HSE06 hybrid DFT gives the (V_O–Sr_Zr) defect complex in monoclinic zirconia (remark: the host may rearrange around Sr_Zr–v_O(+2)) a (+2/0) thermodynamic transition level above the valence band edge of 0.89 eV and a (+2/0) thermodynamic transition level below the conduction band edge of 4.32 eV.
DD-RSH-CAM gives V_S in ordered SrSe0.2S0.8 in C2/m (4i site at (0.4, 0, 0.1)) (remark: further charges may be stable) a (+2/+1) thermodynamic transition level above the valence band edge of 2.09 eV, a (+2/+1) thermodynamic transition level below the conduction band edge of 1.98 eV, a (+1/0) thermodynamic transition level above the valence band edge of 3.24 eV and a (+1/0) thermodynamic transition level below the conduction band edge of 0.83 eV.
r2SCAN+rVV10 with HSE06 band edges gives As_i in h-boron nitride in P63/mmc a (-1/-3) thermodynamic transition level above the valence band edge of 4.70 eV and a (-1/-3) thermodynamic transition level below the conduction band edge of 0.82 eV.
r2SCAN with HSE06 band edges gives Ba vacancy in Ba3SrSb2O9 in P-1 (site 2i at 0.36 0.68 0.6) a (-1/-2) thermodynamic transition level above the valence band edge of 1.51 eV and a (-1/-2) thermodynamic transition level below the conduction band edge of 3.61 eV.
HSE06 hybrid DFT predicts that I on Se's site in AgAuTeSe3 in P21/m (site 4f at 0.06 0.01 0.29) (remark: further charges may be stable) has a (+1/0) thermodynamic transition level above the valence band edge of 0.20 eV and a (+1/0) thermodynamic transition level below the conduction band edge of 0.02 eV.
r2SCAN with HSE06 band edges predicts that F on O's site in Ba2Nb2O7 in Cmc21 (site 4a at 0 0.3 0.21) has a (+1/0) thermodynamic transition level above the valence band edge of 3.45 eV and a (+1/0) thermodynamic transition level below the conduction band edge of 0.81 eV.
PBE0 gives Sc on Al's site next to Si on Al's site in wurtzite AlN in P63mc a (+1/0) thermodynamic transition level above the valence band edge of 5.50 eV and a (0/-1) thermodynamic transition level above the valence band edge of 5.70 eV.
DD-RSH-CAM gives P on In's site in chalcopyrite InGaP2 in I-42d a (+2/+1) thermodynamic transition level above the valence band edge of 0.93 eV, a (+2/+1) thermodynamic transition level below the conduction band edge of 1.10 eV, a (+1/0) thermodynamic transition level above the valence band edge of 1.23 eV, a (+1/0) thermodynamic transition level below the conduction band edge of 0.81 eV, a (0/-1) thermodynamic transition level above the valence band edge of 1.83 eV and a (0/-1) thermodynamic transition level below the conduction band edge of 0.20 eV.
HSE06 hybrid DFT predicts that N_O in α-zinc sulfate (4c site (0.35, 0.25, 0.45)) (remark: By its imaginary polar vibration the perfect crystal would distort at 0 K, and these numbers are for the undistorted form) has a (+1/0) thermodynamic transition level above the valence band edge of 0.80 eV, a (+1/0) thermodynamic transition level below the conduction band edge of 5.43 eV, a (0/-1) thermodynamic transition level above the valence band edge of 2.22 eV and a (0/-1) thermodynamic transition level below the conduction band edge of 4.01 eV.
PBE0 predicts that H_i in C-type scandium oxide has a (+1/-1) thermodynamic transition level above the valence band edge of 4.17 eV.
r2SCAN with HSE06 band edges gives F_O in post-aragonite barium carbonate (Wyck. 4e, frac. coords [0.25, 0.55, 0.63]) (remark: further charges may be stable) a (+1/0) thermodynamic transition level above the valence band edge of 3.50 eV, a (+1/0) thermodynamic transition level below the conduction band edge of 2.98 eV, a (0/-1) thermodynamic transition level above the valence band edge of 3.67 eV and a (0/-1) thermodynamic transition level below the conduction band edge of 2.81 eV.
DD-RSH-CAM predicts that interstitial H in Au3ScO6 in P-1 (remark: further charges may be stable) has a (+1/0) thermodynamic transition level above the valence band edge of 2.20 eV and a (+1/0) thermodynamic transition level below the conduction band edge of 1.16 eV.